First-principles data

With HSE06@PBE, we obtain for the AgF2H (11-20) surface (R-3m) (3.7 Å thin film) a theoretical energy gap of 4.49 eV. Calculations on the RhCu3 (1 0 0) surface (I4/mmm) (7.3 Å thin film) with vdW-DF3-opt1 yield a theoretical energy gap of 0.00 eV. With r²SCAN+D3(BJ), we obtain for the MgSc4PdCu2 (11-20) surface (R-3m) (9.3 Å thin film) a theoretical energy gap of 0.00 eV. Calculations on ordered W0.75Mo0.25 (P4/nmm) with WC yield a theoretical energy gap of 0.00 eV. Calculations on the (101) surface of GdFe2B2 (I4/mmm) (6.7 Å film) with r2SCAN meta-GGA yield a theoretical energy gap of 0.00 eV. Calculations on a sheet of CaO4Cl2 (Ccce) (2 layers) with HSE06+D3 yield a theoretical energy gap of 4.75 eV. With HSE06 hybrid DFT, we obtain for the Y2PtSi (0 1 0) surface (Amm2) (4.0 Å thin film) a theoretical energy gap of 0.36 eV. With GGA-PBEsol, we obtain for ordered Mg0.75Zn0.25O (Imm2) a theoretical energy gap of 2.41 eV.